Computed values

## K1 La1 O6 Zr2 (No. 44)
MACE-MPA-0+D3(BJ) (machine-learned potential) results
minimum optical phonon frequency ω_min at the Γ point (imaginary modes negative): -92.45 cm^-1

## Cd1 Hg1 Mg1 S3 (No. 44), fixed MgHgZnS3 cell
GGA-PBEsol results
minimum optical phonon frequency ω_min at the Γ point (imaginary modes negative): 15.24 cm^-1